Calculated properties

Calculations on CaTi2O4 (space group Cmcm) with r2SCAN+U yield a shear modulus of 98 GPa and a Young's modulus of 247 GPa.
Calculations on C-type aluminum metaphosphate with DFT-r2SCAN yield a shear modulus of 65 GPa and a Young's modulus of 149 GPa.
Calculations on hexavanadium tridecaoxide (V6O13) (space group Fmmm) with DFT-r2SCAN yield a shear modulus of 69 GPa and a Young's modulus of 184 GPa.
With DFT-r2SCAN, we obtain for Zr4TcZn3 (space group Im-3m) a shear modulus of 54 GPa and a Young's modulus of 142 GPa.